Relaxed structures from a DFT study of an As vacancy near the interface of HfO2 on Ga-terminated GaAs(001)

They can include metastable forms and reference structures, such as a clean host or a free molecule. Learned potentials proposed many of the starting structures, and made any amorphous part.

A periodic cell (As79Ga96H4Hf76O174, charge +2, net moment 1 μB), relaxed in HSE06:
429
Lattice="11.3358 11.3358 0 -11.3358 11.3358 0 0.2078 -0.655 27.7449" pbc="T T T"
Ga -5.821 8.311 0.226
Ga 5.52 8.314 0.221
Ga -7.965 10.858 0.201
Ga 3.375 10.866 0.203
Ga -3.03 11.696 0.232
Ga 8.305 11.697 0.232
Ga -0.275 3.055 0.365
Ga 2.519 5.542 0.447
Ga -5.418 14.019 0.429
Ga 5.918 14.02 0.433
Ga -0.273 14.392 0.365
Ga 2.516 16.876 0.449
Ga 0.41 8.161 0.572
Ga 0.406 19.494 0.571
Ga -2.646 5.581 0.767
Ga -2.647 16.916 0.762
As -4.14 9.773 1.532
As 7.192 9.775 1.532
As -1.399 1.379 1.748
As 4.214 6.891 1.742
As -6.983 12.617 1.655
As 4.352 12.621 1.661
As -1.397 12.71 1.748
As 4.214 18.22 1.746
As -9.657 9.823 1.759
As 1.68 9.826 1.76
As 1.346 4.072 1.894
As -4.176 4.152 1.941
As 1.347 15.403 1.897
As -4.176 15.484 1.936
As -1.204 7.041 2.01
As -1.207 18.373 2.008
Ga -11.212 11.249 3.063
Ga -5.528 11.172 3.061
Ga 5.81 11.177 3.066
Ga 0.131 11.252 3.073
Ga -8.418 13.992 3.128
Ga 2.926 14 3.148
Ga -5.636 5.604 3.218
Ga 5.708 5.613 3.2
Ga 2.92 8.345 3.237
Ga -2.744 8.528 3.165
Ga 8.595 8.534 3.156
Ga 2.914 19.673 3.236
Ga -2.744 2.72 3.285
Ga -2.74 14.056 3.28
Ga 0.108 5.554 3.388
Ga 0.11 16.892 3.387
As -4.165 7.039 4.57
As 7.171 7.04 4.566
As -6.96 9.799 4.558
As 4.364 9.812 4.566
As -1.286 9.885 4.58
As -9.834 12.622 4.575
As -4.169 12.588 4.595
As 1.503 12.622 4.581
As 7.157 12.598 4.6
As -7.023 15.465 4.566
As 4.312 15.466 4.591
As -1.287 21.223 4.577
As -1.357 4.141 4.713
As 1.545 6.983 4.725
As -1.348 15.462 4.71
As 1.547 18.313 4.725
Ga -5.58 14.063 5.95
Ga 0.092 2.688 6.022
Ga 2.972 5.536 6.044
Ga -2.802 5.595 6.04
Ga -5.575 8.411 6.017
Ga 0.079 8.435 6.037
Ga 5.779 8.438 6.002
Ga -8.425 11.174 5.968
Ga -2.715 11.247 6.033
Ga 2.927 11.208 5.999
Ga 8.617 11.252 6.02
Ga 0.119 14.038 6.042
Ga 5.757 14.059 5.992
Ga -2.769 16.948 6.014
Ga 0.081 19.769 6.023
Ga 2.96 16.876 6.079
As 1.506 4.159 7.434
As -1.354 7.01 7.426
As -4.15 9.822 7.419
As 7.185 9.835 7.428
As -6.946 12.606 7.371
As 4.344 12.645 7.4
As -4.149 15.439 7.443
As 1.524 15.455 7.446
As -1.339 18.34 7.428
As -1.318 1.32 7.477
As -4.191 4.152 7.463
As -6.966 6.991 7.466
As 4.344 7.001 7.465
As -9.83 9.819 7.473
As 1.505 9.823 7.475
As -1.303 12.647 7.472
Ga 2.761 2.496 8.617
Ga 6.007 5.779 8.707
Ga 0.028 5.55 8.819
Ga -2.776 8.405 8.849
Ga 8.596 8.431 8.827
Ga 5.769 11.266 8.829
Ga 2.974 14.066 8.836
Ga 0.092 16.893 8.803
Ga 0.067 -0.115 8.894
Ga -2.752 2.734 8.88
Ga -5.579 5.583 8.909
Ga -8.411 8.383 8.886
Ga 2.935 8.431 8.906
Ga -5.559 11.216 8.851
Ga 0.091 11.24 8.917
Ga -2.689 14.063 8.905
As 1.478 6.925 10.219
As 1.5 18.245 10.249
As 1.554 1.323 10.304
As -1.347 4.19 10.291
As -4.165 7.029 10.31
As -6.97 9.83 10.276
As -1.419 9.835 10.273
As 9.939 9.822 10.297
As 4.369 9.87 10.278
As 7.167 12.642 10.292
As -4.172 12.656 10.266
As 1.577 12.674 10.259
As -1.291 15.526 10.29
As 4.334 15.483 10.294
As 7.218 7.052 10.351
Ga 0.16 2.815 11.632
Ga -0.018 8.343 11.59
Ga 0.224 14.138 11.647
Ga 0.026 19.652 11.581
Ga -2.755 5.622 11.722
Ga 5.766 8.507 11.733
Ga -8.347 11.247 11.712
Ga 2.968 11.289 11.715
Ga -5.544 14.085 11.689
Ga 5.768 14.081 11.697
Ga -2.684 16.945 11.726
Ga 2.894 16.851 11.741
Ga -5.571 8.454 11.751
Ga -2.867 11.184 11.795
Ga 8.475 11.177 11.782
Ga 2.655 5.725 11.965
As -1.246 1.342 12.905
As -9.822 9.699 12.871
As 1.504 9.703 12.858
As -1.239 12.684 12.888
As -7 6.993 13.049
As 4.377 6.992 13.035
As -4.166 4.218 13.128
As -6.969 12.75 13.141
As -4.157 15.569 13.104
As -1.404 7.042 13.171
As 4.379 12.719 13.177
As -1.361 18.365 13.184
As 1.453 4.103 13.302
As -4.298 9.82 13.341
As 1.522 15.461 13.266
As 7.062 9.803 13.352
Ga -0.179 10.88 14.076
Ga 11.165 10.873 14.078
Ga -2.738 2.633 14.264
Ga -2.721 13.966 14.256
Ga 2.776 8.298 14.388
Ga 2.803 19.628 14.408
Ga 5.595 5.48 14.504
Ga 5.58 16.836 14.5
Ga 0.282 17.184 14.526
Ga 0.216 5.902 14.556
Ga 3.268 3.008 14.654
Ga -2.668 8.526 14.72
Ga 8.698 8.499 14.726
Ga -5.329 11.691 14.682
Ga 6.004 11.676 14.69
Ga 3.267 14.34 14.658
O -3.736 12.603 14.903
O 7.604 12.586 14.908
O -1.534 9.962 14.951
O 9.807 9.958 14.952
O 1.653 6.977 15.083
O 1.654 18.323 15.09
O 4.282 4.414 15.298
O 4.293 15.741 15.313
H -7.95 9.293 15.434
H 3.457 9.262 15.383
O -10.781 11.215 15.736
O 0.554 11.212 15.731
O -2.304 14.325 16.044
O -2.303 2.974 16.05
O -8.229 13.363 16.145
O -5.391 6.099 16.203
O 5.942 6.099 16.196
O 3.115 13.37 16.168
O -0.276 5.457 16.287
O -0.244 16.777 16.268
O -3.116 7.812 16.383
O 8.215 7.804 16.389
O -0.413 8.127 16.493
O -5.522 12.211 16.464
O 5.821 12.193 16.475
O -0.43 19.462 16.501
O -5.839 9.123 16.85
O 5.494 9.126 16.858
Hf -0.866 10.192 16.961
Hf 10.476 10.191 16.964
Hf -9.686 12.265 17.025
Hf 1.652 12.261 17.023
Hf -3.51 12.802 17.023
Hf 7.825 12.789 17.026
O 0.771 2.784 17.128
O 0.77 14.11 17.135
Hf 1.437 7.037 17.166
O 3.496 7.279 17.185
O -8.018 11.13 17.166
O 3.32 11.123 17.155
O 8.755 11.143 17.21
O -2.585 11.153 17.201
Hf 1.43 18.362 17.159
O 3.492 18.608 17.187
Hf -0.941 3.817 17.302
Hf 4.23 5.264 17.272
Hf -0.93 15.165 17.29
Hf 4.233 16.593 17.275
Hf -4.946 7.579 17.529
Hf 6.389 7.583 17.53
O 2.204 5.153 17.633
O 2.207 16.482 17.638
O 1.712 8.999 17.802
O 1.706 20.329 17.798
Hf -1.599 7.323 17.883
Hf -7.534 9.345 17.9
Hf 3.805 9.356 17.922
Hf -1.604 18.671 17.902
Hf -6.79 12.714 17.964
Hf 4.545 12.713 17.96
O 0.032 0.297 18.187
O 0.031 11.626 18.184
O -2.07 5.311 18.319
O -7.267 14.808 18.252
O 4.072 14.804 18.268
O -2.067 16.651 18.311
O -2.178 2.338 18.567
O -4.793 13.288 18.64
O 6.542 13.28 18.646
O -2.178 13.675 18.562
O -5.987 6.052 18.729
O 5.347 6.051 18.725
O -1.034 9.156 18.735
O -1.03 20.499 18.747
Hf 1.984 3.556 18.852
O 0.215 6.95 18.862
O -3.41 7.792 18.911
O 7.918 7.804 18.919
O -8.852 12.872 18.948
Hf 1.987 14.885 18.854
O 0.212 18.283 18.866
O 2.483 12.86 18.95
O -0.076 3.844 19.198
O -6.431 11.145 19.171
O 4.895 11.131 19.166
O -0.076 15.185 19.193
O -6.299 8.439 19.368
O 5.045 8.436 19.377
Hf 0.879 8.963 19.675
Hf 0.886 20.295 19.676
Hf -0.745 1.133 19.859
Hf -0.745 12.473 19.852
O 2.539 7.317 20.067
O -8.617 10.063 20.054
O 2.717 10.059 20.057
O 2.538 18.657 20.071
Hf -1.718 4.7 20.205
Hf -1.716 16.038 20.198
Hf -3.681 13.454 20.305
Hf 7.652 13.452 20.309
O -2.505 11.79 20.434
O 8.828 11.789 20.44
O 2.284 4.584 20.582
Hf -6.819 6.742 20.55
Hf 4.516 6.739 20.551
O 2.281 15.919 20.583
O 0.22 10.742 20.67
O 0.223 22.076 20.673
O -3.624 4.107 20.846
Hf -6.462 9.972 20.81
Hf 4.875 9.97 20.818
O -3.622 15.444 20.843
Hf -3.411 8.041 20.855
Hf 7.92 8.042 20.865
O 0.798 1.868 21.057
O -1.604 2.744 21.088
O -2.076 6.527 21.116
O 0.797 13.206 21.052
O -1.604 14.081 21.082
O -2.076 17.865 21.109
Hf -9.046 11.749 21.163
Hf 2.29 11.752 21.159
O 5.033 4.744 21.314
O -4.559 9.688 21.296
O 6.774 9.687 21.313
O 5.033 16.084 21.316
O -4.888 6.792 21.358
O 6.444 6.79 21.36
O -0.184 5.084 21.544
Hf 1.449 6.385 21.5
O 0.453 8.174 21.523
O -0.187 16.42 21.543
Hf 1.448 17.72 21.5
O 0.451 19.508 21.525
O -2.088 9.386 21.634
O 9.245 9.388 21.64
O -7.849 13.503 21.724
O 3.486 13.505 21.722
O -4.597 12.491 21.808
O 6.735 12.49 21.812
O -6.948 8.332 21.967
O 4.383 8.331 21.968
O -7.191 11.251 22.145
O 4.142 11.254 22.145
Hf 3.396 4.054 22.237
Hf 3.395 15.391 22.236
Hf -3.261 10.952 22.272
Hf 8.075 10.954 22.28
Hf -4.655 4.959 22.435
O 3.228 6.207 22.438
Hf -0.069 14.464 22.448
Hf -4.654 16.292 22.433
O 3.226 17.544 22.439
Hf -0.068 3.127 22.451
Hf -0.271 9.845 22.634
Hf -0.271 21.18 22.635
O -9.721 10.732 22.767
O 1.614 10.734 22.765
Hf -1.303 6.309 23.1
Hf -1.302 17.645 23.097
O 1.638 3.884 23.231
O -1.439 11.507 23.171
O 9.9 11.51 23.171
O 1.637 15.219 23.23
O -3.359 6.257 23.349
O -3.359 17.596 23.343
Hf -6.626 12.788 23.396
Hf 4.711 12.791 23.396
O -1.426 4.241 23.545
O 0.683 6.429 23.532
O -1.428 15.577 23.542
O 0.682 17.763 23.531
O -4.978 14.383 23.578
O 6.359 14.384 23.582
O -1.231 8.316 23.742
O -1.231 19.65 23.744
Hf -7.184 7.633 23.863
Hf 4.153 7.632 23.864
O 0.335 1.973 24.029
O 0.331 13.31 24.027
O -5.763 5.631 24.062
O 5.574 5.632 24.06
O -3.694 10.264 24.081
O 7.651 10.268 24.093
O 3.906 3.4 24.202
O 3.906 14.736 24.201
O -6.988 9.767 24.434
O 4.348 9.767 24.433
O -8.352 12.435 24.505
O 2.982 12.436 24.504
O -5.309 7.99 24.591
O 6.029 7.993 24.588
O 2.303 8.29 24.554
O 2.302 19.626 24.553
Hf -8.921 10.376 24.71
Hf 2.414 10.377 24.709
O 0.162 10.219 24.785
O 0.161 21.555 24.786
O -5.441 12.049 24.851
O 5.894 12.049 24.851
Hf -0.781 0.704 25.143
Hf 1.921 2.911 25.083
Hf -0.782 12.039 25.142
Hf 1.92 14.245 25.082
O 3.347 6.12 25.235
O 3.346 17.457 25.236
O -2.196 2.154 25.309
O -1.71 6.275 25.293
Hf -3.94 6.525 25.297
Hf -5.173 9.855 25.292
Hf 6.162 9.858 25.293
O -2.197 13.489 25.306
Hf -4.206 13.69 25.327
Hf 7.13 13.69 25.331
O -1.713 17.609 25.291
Hf -3.939 17.861 25.293
Hf 1.399 6.56 25.418
Hf 1.398 17.895 25.419
O -3.57 4.39 25.53
O -3.573 15.726 25.526
Hf -1.48 4.241 25.568
O 0.615 4.563 25.585
Hf -1.438 8.785 25.639
Hf -1.48 15.575 25.564
O 0.613 15.899 25.584
Hf -1.44 20.122 25.639
Hf 4.752 4.691 25.686
Hf 4.749 16.026 25.688
O -3.345 8.343 26.131
O 7.99 8.34 26.135
O 0.515 1.791 26.46
O -1.762 10.668 26.476
O 9.576 10.668 26.479
O 0.513 13.127 26.459
O 0.086 7.905 26.561
O -8.862 10.625 26.627
O 2.478 10.626 26.626
O -5.601 14.399 26.648
O 0.083 19.24 26.56
O 3.099 3.87 26.662
O -5.48 6.227 26.707
O 5.855 6.229 26.705
O 5.734 14.399 26.65
O 3.096 15.206 26.661
O -6.25 9.264 27.187
O 5.09 9.268 27.185
O -4.025 12.26 27.223
O 7.31 12.261 27.223
H -3.106 5.928 27.507
O 1.776 6.302 27.525
H -3.113 17.262 27.505
O 1.773 17.636 27.524
O -1.302 3.734 27.582
O -1.305 15.068 27.579

A periodic cell (As79Ga96H4Hf76O174, charge +1), relaxed in HSE06:
429
Lattice="11.3358 11.3358 0 -11.3358 11.3358 0 0.2078 -0.655 27.7449" pbc="T T T"
Ga -5.824 8.309 0.233
Ga 5.519 8.304 0.23
Ga -7.964 10.857 0.211
Ga 3.379 10.853 0.212
Ga -3.03 11.691 0.233
Ga 8.302 11.686 0.238
Ga -0.271 3.047 0.371
Ga -5.416 14.014 0.434
Ga 5.917 14.005 0.442
Ga -0.272 14.384 0.369
Ga 2.524 5.534 0.454
Ga 2.511 16.87 0.457
Ga 0.419 8.15 0.581
Ga 0.399 19.485 0.578
Ga -2.638 5.572 0.778
Ga -2.648 16.906 0.77
As -4.138 9.766 1.534
As 7.191 9.759 1.545
As -6.98 12.613 1.663
As 4.363 12.593 1.683
As -1.393 12.701 1.749
As 4.212 18.214 1.749
As 4.22 6.875 1.752
As -9.662 9.815 1.762
As 1.694 9.809 1.773
As 9.935 12.705 1.75
As 1.352 4.06 1.9
As 1.344 15.395 1.906
As -4.174 15.474 1.945
As 7.158 15.479 1.944
As -1.19 7.028 2.023
As -1.213 18.363 2.02
Ga 5.805 11.129 3.108
Ga -11.218 11.237 3.073
Ga -5.522 11.169 3.07
Ga 0.139 11.242 3.077
Ga -5.636 5.598 3.224
Ga -2.737 8.519 3.168
Ga 8.58 8.51 3.183
Ga -8.408 13.992 3.15
Ga 2.931 13.988 3.151
Ga -5.631 16.928 3.225
Ga 2.909 19.665 3.242
Ga -2.751 2.705 3.291
Ga 2.93 8.328 3.261
Ga -2.734 14.047 3.291
Ga 0.125 5.542 3.408
Ga 0.096 16.875 3.405
As -4.166 7.038 4.572
As 4.387 9.736 4.636
As -6.963 9.794 4.558
As -1.275 9.872 4.581
As -9.84 12.614 4.577
As -4.165 12.581 4.602
As 1.519 12.604 4.584
As 7.154 12.581 4.61
As -7.019 15.453 4.6
As 4.311 15.46 4.595
As -4.172 18.349 4.599
As -1.294 21.209 4.585
As -1.365 4.133 4.713
As -1.361 15.454 4.737
As 1.54 18.305 4.73
As 1.568 6.96 4.751
Ga 0.073 2.673 6.024
Ga -2.804 5.594 6.045
Ga -5.571 8.416 6.023
Ga 0.095 8.424 6.041
Ga -8.429 11.168 5.972
Ga -2.699 11.244 6.033
Ga 2.937 11.178 6.007
Ga 8.597 11.222 6.036
Ga 0.135 14.029 6.038
Ga 5.753 14.048 5.999
Ga -5.538 14.073 5.988
Ga 0.071 19.755 6.037
Ga 3.012 5.549 6.112
Ga 5.756 8.305 6.128
Ga -2.805 16.918 6.072
Ga 2.96 16.875 6.086
As 1.48 4.158 7.422
As -1.358 7.012 7.428
As -4.15 9.835 7.421
As 7.175 9.799 7.448
As -6.946 12.602 7.363
As 4.347 12.629 7.405
As -1.343 18.327 7.439
As -1.337 1.304 7.479
As -4.197 4.15 7.463
As -6.966 6.998 7.468
As -9.837 9.815 7.475
As 1.531 9.789 7.489
As -1.265 12.626 7.463
As -4.18 15.457 7.511
As 1.528 15.453 7.451
As 4.436 6.795 7.667
Ga 2.718 2.47 8.57
Ga 0.015 5.545 8.825
Ga -2.777 8.417 8.849
Ga 5.761 11.239 8.84
Ga 2.979 14.059 8.834
Ga 0.09 16.888 8.818
Ga 0.046 -0.132 8.899
Ga -2.766 2.726 8.882
Ga -5.581 5.587 8.912
Ga -8.404 8.398 8.893
Ga 2.975 8.358 8.885
Ga 8.555 8.368 8.852
Ga 0.113 11.219 8.917
Ga -5.537 11.251 8.863
Ga -2.675 14.047 8.858
Ga -5.596 16.543 9.268
As 1.443 6.945 10.222
As 1.513 18.253 10.249
As 1.537 1.328 10.294
As -1.37 4.192 10.29
As -4.172 7.043 10.309
As 7.176 6.971 10.324
As 4.368 9.836 10.283
As 9.923 9.794 10.295
As -6.97 9.864 10.272
As -1.442 9.866 10.277
As 7.161 12.629 10.294
As -4.184 12.73 10.264
As 1.585 12.67 10.26
As -1.303 15.53 10.291
As 4.337 15.482 10.295
Ga -5.602 14.504 11.302
Ga 0.151 2.831 11.623
Ga -0.05 8.366 11.59
Ga 0.227 14.152 11.628
Ga 0.063 19.684 11.584
Ga -2.768 5.635 11.722
Ga -5.576 8.484 11.742
Ga 5.803 8.468 11.712
Ga -8.299 11.334 11.719
Ga 2.976 11.274 11.705
Ga 5.768 14.074 11.697
Ga 2.904 16.861 11.742
Ga -2.666 17.006 11.74
Ga -2.897 11.249 11.78
Ga 8.478 11.165 11.78
Ga 2.609 5.775 11.985
As -1.245 1.343 12.896
As -9.778 9.749 12.864
As 1.488 9.714 12.857
As -1.236 12.713 12.881
As -6.884 12.989 12.937
As -6.988 7.007 13.048
As 4.367 7.007 13.037
As -4.168 4.217 13.127
As -4.154 15.604 13.067
As -1.44 7.073 13.176
As 4.379 12.712 13.178
As -1.315 18.396 13.189
As 1.421 4.131 13.3
As 7.062 9.794 13.349
As -4.337 9.885 13.328
As 1.531 15.464 13.263
Ga -0.193 10.903 14.067
Ga 11.176 10.88 14.069
Ga -2.726 14.016 14.226
Ga -2.734 2.633 14.257
Ga -8.523 8.311 14.401
Ga 2.764 8.31 14.38
Ga 5.605 5.487 14.485
Ga 5.584 16.841 14.497
Ga 0.303 17.194 14.524
Ga 3.28 3.032 14.591
Ga 0.184 5.934 14.558
Ga -5.348 11.854 14.568
Ga 8.711 8.508 14.716
Ga -2.718 8.578 14.708
Ga 6.012 11.668 14.684
Ga 3.274 14.341 14.654
O -1.543 9.978 14.947
O -3.698 12.619 14.874
O 7.604 12.591 14.91
O 9.815 9.971 14.952
O 1.642 6.986 15.081
O 1.671 18.336 15.091
O 4.276 4.436 15.286
O 4.3 15.743 15.315
H -7.941 9.296 15.446
H 3.427 9.274 15.388
O -10.781 11.222 15.733
O 0.546 11.224 15.728
O -2.3 2.978 16.048
O -2.308 14.358 16.029
O -8.253 13.357 16.059
O -5.382 6.1 16.204
O 5.947 6.107 16.185
O 3.118 13.377 16.171
O -0.3 5.485 16.296
O -0.229 16.791 16.271
O -3.12 7.837 16.378
O 8.229 7.811 16.386
O -5.546 12.303 16.385
O -0.405 8.146 16.488
O 5.823 12.192 16.473
O -0.414 19.475 16.503
O -5.824 9.132 16.846
O 5.504 9.127 16.852
Hf -0.877 10.204 16.951
Hf 10.481 10.203 16.959
Hf -9.682 12.291 16.998
Hf 1.651 12.266 17.017
Hf -3.514 12.823 16.989
Hf 7.824 12.793 17.022
O 0.773 2.808 17.122
O -8.015 11.148 17.146
O 0.771 14.116 17.131
Hf 4.229 5.275 17.25
Hf 1.439 7.05 17.16
O 3.497 7.289 17.174
O 3.319 11.127 17.15
O 8.757 11.15 17.212
O -2.593 11.174 17.19
Hf 1.445 18.371 17.155
O 3.508 18.61 17.19
Hf -0.946 3.829 17.3
Hf -0.928 15.177 17.28
Hf 4.241 16.595 17.274
Hf -4.945 7.583 17.527
Hf 6.402 7.582 17.517
O 2.204 5.167 17.63
O 2.214 16.488 17.639
O 1.719 9.006 17.806
O 1.722 20.335 17.801
Hf -1.596 7.326 17.864
Hf -7.519 9.366 17.881
Hf 3.814 9.359 17.91
Hf -6.787 12.721 17.932
Hf -1.591 18.681 17.897
Hf 4.545 12.715 17.954
O 0.036 0.315 18.178
O 0.03 11.63 18.18
O -7.27 14.809 18.215
O -2.075 5.316 18.322
O 4.075 14.806 18.269
O -2.059 16.662 18.308
O -2.18 2.347 18.568
O -4.794 13.277 18.618
O 6.541 13.282 18.645
O -2.183 13.688 18.551
O -5.982 6.05 18.733
O 5.347 6.053 18.714
O -1.04 9.163 18.726
O -1.02 20.508 18.745
Hf 1.983 3.566 18.841
Hf 1.99 14.89 18.85
O 0.214 6.962 18.859
O -3.405 7.786 18.907
O 7.925 7.806 18.915
O -8.846 12.888 18.921
O 2.48 12.864 18.947
O 0.223 18.291 18.866
O -6.426 11.133 19.134
O -0.077 3.852 19.197
O 4.893 11.127 19.159
O -0.075 15.185 19.19
O -6.3 8.441 19.361
O 5.043 8.437 19.374
Hf 0.873 8.97 19.669
Hf 0.894 20.298 19.673
Hf -0.74 12.483 19.844
Hf -0.743 1.137 19.852
O 2.541 7.315 20.064
O -8.613 10.075 20.058
O 2.714 10.063 20.064
O 2.541 18.66 20.076
Hf -1.719 4.703 20.205
Hf -1.715 16.039 20.192
Hf -3.679 13.454 20.282
Hf 7.654 13.454 20.305
O -2.498 11.794 20.423
O 8.831 11.791 20.436
Hf -6.816 6.747 20.547
Hf 4.517 6.738 20.54
O 2.284 4.585 20.579
O 2.281 15.921 20.584
O 0.218 10.749 20.67
O 0.226 22.08 20.673
O -3.624 4.107 20.849
Hf -3.409 8.042 20.849
Hf -6.462 9.978 20.794
Hf 4.87 9.97 20.814
O -3.624 15.443 20.832
Hf 7.919 8.042 20.86
O 0.799 1.872 21.052
O -1.603 2.746 21.086
O -2.076 6.527 21.122
O 0.798 13.21 21.054
O -1.603 14.085 21.078
O -2.076 17.865 21.109
Hf -9.05 11.749 21.171
Hf 2.288 11.752 21.164
O 5.031 4.742 21.31
O -4.555 9.694 21.272
O 6.772 9.689 21.304
O 5.032 16.087 21.319
O -4.885 6.794 21.36
O 6.445 6.786 21.354
O -0.184 5.085 21.546
Hf 1.448 6.389 21.496
O 0.457 8.18 21.52
O -0.188 16.422 21.543
Hf 1.447 17.723 21.5
O 0.454 19.512 21.524
O -2.086 9.388 21.629
O 9.245 9.388 21.635
O -7.855 13.504 21.726
O 3.486 13.506 21.726
O -4.593 12.495 21.788
O 6.738 12.492 21.809
O -6.942 8.34 21.962
O 4.384 8.329 21.963
O -7.185 11.255 22.136
O 4.145 11.255 22.145
Hf 3.393 4.056 22.236
Hf 3.394 15.393 22.238
Hf -3.262 10.956 22.258
Hf 8.074 10.954 22.274
Hf -4.656 4.96 22.437
O 3.224 6.207 22.437
Hf -0.07 14.466 22.448
Hf -4.656 16.287 22.427
O 3.226 17.548 22.44
Hf -0.069 3.127 22.451
Hf -0.272 9.846 22.633
Hf -0.273 21.179 22.633
O -9.72 10.731 22.77
O 1.612 10.735 22.768
Hf -1.303 6.307 23.104
Hf -1.305 17.643 23.096
O 1.637 3.881 23.232
O -1.445 11.504 23.173
O 9.896 11.507 23.172
O 1.636 15.22 23.231
O -3.361 17.589 23.34
O -3.36 6.253 23.354
Hf -6.629 12.789 23.397
Hf 4.71 12.792 23.399
O -1.425 4.239 23.549
O 0.683 6.43 23.532
O -1.428 15.576 23.544
O 0.68 17.764 23.533
O -4.979 14.375 23.576
O 6.358 14.38 23.587
O -1.233 8.317 23.742
O -1.234 19.65 23.74
Hf -7.188 7.636 23.859
Hf 4.15 7.631 23.86
O 0.331 1.97 24.028
O 0.33 13.308 24.024
O -5.763 5.625 24.066
O 5.573 5.624 24.056
O -3.716 10.265 24.06
O 7.642 10.267 24.084
O 3.905 3.397 24.2
O 3.904 14.736 24.203
O -6.991 9.768 24.432
O 4.347 9.764 24.432
O -8.355 12.433 24.504
O 2.981 12.434 24.507
O -5.316 7.987 24.595
O 6.026 7.988 24.582
O 2.302 8.289 24.556
O 2.3 19.625 24.555
Hf -8.925 10.374 24.717
Hf 2.414 10.374 24.715
O 0.163 10.217 24.788
O 0.159 21.551 24.786
O -5.447 12.049 24.854
O 5.891 12.046 24.854
Hf -0.785 0.701 25.145
Hf 1.918 2.909 25.084
Hf -0.783 12.038 25.142
Hf 1.917 14.244 25.083
O 3.346 6.117 25.231
O 3.346 17.457 25.237
O -2.199 2.151 25.311
O -1.71 6.275 25.296
Hf -3.943 6.524 25.299
Hf -5.175 9.854 25.29
Hf 6.162 9.851 25.293
O -2.198 13.488 25.307
Hf -4.209 13.686 25.329
Hf 7.126 13.686 25.338
O -1.717 17.61 25.289
Hf -3.944 17.858 25.289
Hf 1.4 6.555 25.422
Hf 1.398 17.891 25.422
O -3.572 4.388 25.535
O -3.576 15.723 25.52
Hf -1.483 4.239 25.573
O 0.613 4.561 25.585
Hf -1.432 8.779 25.641
Hf -1.485 15.576 25.569
O 0.609 15.898 25.583
Hf -1.441 20.116 25.638
Hf 4.75 4.687 25.687
Hf 4.748 16.024 25.694
O -3.345 8.346 26.121
O 7.985 8.341 26.126
O 0.514 1.786 26.46
O -1.766 10.664 26.47
O 9.572 10.662 26.478
O 0.515 13.122 26.458
O 0.089 7.9 26.568
O -8.858 10.625 26.632
O 2.486 10.619 26.631
O -5.601 14.396 26.649
O 0.08 19.234 26.562
O 3.098 3.867 26.66
O -5.48 6.224 26.711
O 5.855 6.225 26.702
O 5.73 14.392 26.658
O 3.091 15.205 26.662
O -6.253 9.26 27.187
O 5.091 9.256 27.184
O -4.025 12.256 27.22
O 7.31 12.252 27.224
H -3.096 5.921 27.515
O 1.78 6.292 27.524
H -3.106 17.247 27.499
O 1.766 17.628 27.526
O -1.299 3.726 27.583
O -1.303 15.062 27.579
